Simulation summary

TlYS4 (I4/mcm) | G0W0 from r2SCAN, with spin-orbit coupling where it matters, at 300 K | n-type DOS effective mass md* at the G₀W₀ level 2.19 m_0
triclinic YPSe4 (P-1) | G0W0 from r2SCAN, with spin-orbit coupling where it matters, at 300 K | n-type DOS effective mass md* at the G₀W₀ level 1.39 m_0
rhombohedral PdMgO3 (R-3) | G0W0 from r2SCAN, with spin-orbit coupling where it matters, at 300 K | n-type DOS effective mass md* at the G₀W₀ level 6.85 m_0
trigonal Sc2TlPS2 (P-3m1), start: r²SCAN, carriers: electrons | G0W0 from r2SCAN, with spin-orbit coupling where it matters, at 300 K | n-type DOS effective mass md* at the G₀W₀ level 0.82 m_0
tetragonal Ga2GeSe (I-42d) | G0W0 from r2SCAN, with spin-orbit coupling where it matters, at 300 K | n-type DOS effective mass md* at the G₀W₀ level 0.06 m_0
MgZn3GaAsSe4 (R3m), start: r²SCAN, carriers: electrons | G0W0 from r2SCAN, with spin-orbit coupling where it matters, at 300 K | n-type DOS effective mass md* at the G₀W₀ level 0.12 m_0
cubic TiBi12O20 (I23) | G0W0 from r2SCAN, with spin-orbit coupling where it matters, at 300 K | n-type DOS effective mass md* at the G₀W₀ level 1.67 m_0
KNbSe2 (P-6m2) | G0W0 from r2SCAN, with spin-orbit coupling where it matters, at 300 K | n-type DOS effective mass md* at the G₀W₀ level 3.06 m_0
rhombohedral InZnMg3AsSe4 (R3m), start: r²SCAN, carriers: electrons | G0W0 from r2SCAN, with spin-orbit coupling where it matters, at 300 K | n-type DOS effective mass md* at the G₀W₀ level 0.14 m_0
rhombohedral NbTaLi2O6 (R3) | G0W0 from r2SCAN, with spin-orbit coupling where it matters, at 300 K | n-type DOS effective mass md* at the G₀W₀ level 4.04 m_0
monoclinic Be2Zn3S5 (Cm), start: r²SCAN, carriers: electrons | G0W0 from r2SCAN, with spin-orbit coupling where it matters, at 300 K | n-type DOS effective mass md* at the G₀W₀ level 0.47 m_0
trigonal Sc2NaPS2 (P-3m1) | G0W0 from r2SCAN, with spin-orbit coupling where it matters, at 300 K | n-type DOS effective mass md* at the G₀W₀ level 1.41 m_0
tetragonal GaInZnGeAs4 (I-4) | G0W0 from r2SCAN, with spin-orbit coupling where it matters, at 300 K | n-type DOS effective mass md* at the G₀W₀ level 0.05 m_0
WTeI (F-43m), start: r²SCAN, carriers: electrons | G0W0 from r2SCAN, with spin-orbit coupling where it matters, at 300 K | n-type DOS effective mass md* at the G₀W₀ level 3.67 m_0
ZnPdO3 (C2/m) | G0W0 from r2SCAN, with spin-orbit coupling where it matters, at 300 K | n-type DOS effective mass md* at the G₀W₀ level 2.67 m_0
cubic Nb4ZnSe8 (F-43m), start: r²SCAN, carriers: electrons | G0W0 from r2SCAN, with spin-orbit coupling where it matters, at 300 K | n-type DOS effective mass md* at the G₀W₀ level 3.40 m_0
rhombohedral NbBa2TlO6 (R-3m) | G0W0 from r2SCAN, with spin-orbit coupling where it matters, at 300 K | n-type DOS effective mass md* at the G₀W₀ level 1.12 m_0
WTeSe (P-3m1) | G0W0 from r2SCAN, with spin-orbit coupling where it matters, at 300 K | n-type DOS effective mass md* at the G₀W₀ level 1.75 m_0
2H-NbLiS2 (P63/mmc) | G0W0 from r2SCAN, with spin-orbit coupling where it matters, at 300 K | n-type DOS effective mass md* at the G₀W₀ level 2.00 m_0
tetragonal SnGa2ZnAs4 (I-4), start: r²SCAN, carriers: electrons | G0W0 from r2SCAN, with spin-orbit coupling where it matters, at 300 K | n-type DOS effective mass md* at the G₀W₀ level 0.05 m_0
NaNbSe2 (P63/mmc) | G0W0 from r2SCAN, with spin-orbit coupling where it matters, at 300 K | n-type DOS effective mass md* at the G₀W₀ level 2.18 m_0